We ran HSE06, intrinsic part, bands filled at 300 K on YPbH2 in P63/mmc and found that its HSE06 SHC is 13 ħ/e S/cm and its σSH (HSE06, spin ∥ spin current) is 242 ħ/e S/cm.
When Mg2IrPt2Zn in P3m1 is calculated with HSE06, intrinsic part, bands filled at 300 K, the HSE06 SHC is 233 ħ/e S/cm and the σSH (HSE06, spin ∥ spin current) is 140 ħ/e S/cm.
We ran HSE06, intrinsic part, bands filled at 300 K on HgInSb in P63/mmc and found that its HSE06 SHC is 625 ħ/e S/cm and its σSH (HSE06, spin ∥ spin current) is 223 ħ/e S/cm.
When BaCd₂Bi₂ in I4/mmm is calculated with HSE06, intrinsic part, bands filled at 300 K, the HSE06 SHC is 79 ħ/e S/cm and the σSH (HSE06, spin ∥ spin current) is 105 ħ/e S/cm.
When NaPtAs in P2₁3 is calculated with HSE06, intrinsic part, bands filled at 300 K, the HSE06 SHC is 360 ħ/e S/cm and the σSH (HSE06, spin ∥ spin current) is 89 ħ/e S/cm.
We ran HSE06, intrinsic part, bands filled at 300 K on BaPb₂Bi₂ in R3̄m and found that its HSE06 SHC is 44 ħ/e S/cm and its σSH (HSE06, spin ∥ spin current) is 65 ħ/e S/cm.
We ran HSE06, intrinsic part, bands filled at 300 K on BaHg₂Bi₂ in P3̄m1 and found that its HSE06 SHC is 294 ħ/e S/cm and its σSH (HSE06, spin ∥ spin current) is 147 ħ/e S/cm.
We ran HSE06, intrinsic part, bands filled at 300 K on MgTlAs in R3̄m and found that its HSE06 SHC is 11 ħ/e S/cm and its σSH (HSE06, spin ∥ spin current) is 4 ħ/e S/cm.